Calculated properties

* SiGe:P (F-43m, N_P = 3.7×10²⁰ cm⁻³, 1.56% of Ge sites), atomically ordered alloy, neutral dopants on a regular lattice, r2SCAN cell of the dopant-free crystal: DFT (r2SCAN) (remark: the same calculation in HSE06 missed its lab check) relative SOC correction to m_opt for the undoped host with rigid bands at the same electron concentration n 0.0 %
* GaN:Zn (P6_3mc, N_Zn = 6.1×10²⁰ cm⁻³, substitutional on 1.39% of the Ga sublattice), periodically doped with neutral impurities, r2SCAN cell parameters from before doping: DFT (r2SCAN) (remark: the same calculation in HSE06 missed its lab check) spin-orbit-induced change in the Drude effective mass of the dopant-free host with the same number of holes in rigid bands 0.0 %